DFT results

alpha-cristobalite SiO₂ (101) surface, single silanol coverage 4.9 /nm², reaction O-HfBr3* + H → O-HfBr2* + HBr (ligand's removal by a hydrogen atom; following O-H* + HfBr4 → O-HfBr3* + HBr; the grafted Hf is bonded to one O and one OH of the surface), 1.63 nm² supercell | ωB97M-V//r²SCAN+rVV10 (remark: not checked against measurements; a lower path may exist) | surface reaction barrier from the adsorbed reactant, E_act 0.66 eV | transition-state energy relative to the separated reactants 0.68 eV | Ea,rev (from adsorbed products) 0.34 eV | Ea,overall incl. desorption (largest energy increase from any state to a later one) 0.68 eV
dimerized Si(100)-(2×1) with one terminal Si-H bond per dimer atom, etch step (*Si)2(*SiH)CH + HCl(g) → (*Si)(*SiH)CH2 + *SiCl (HCl breaking the C-Si back bond; C in place of the reacting Si atom), cell area 1.18 nm² | RPBE//r²SCAN+rVV10 (remark: r2SCAN+rVV10 missed its lab check on barriers) | E(TS) − E(adsorbed reactants) 1.47 eV | transition-state energy relative to the separated reactants 1.60 eV | energy barrier for the reverse reaction 1.26 eV | overall energy barrier (largest rise from any state to a later one) 1.60 eV